Computed values

InGa<sub>3</sub>P<sub>2</sub>Sb<sub>2</sub> [C2] by DFT-PBEsol => mean electron effective mass 0.04 electron masses
ScIr<sub>2</sub>AuB<sub>2</sub> [Cmmm] by r2SCAN+D3(BJ)-ATM => density of states within about 0.2 eV of the Fermi level 0.368 states/eV per atom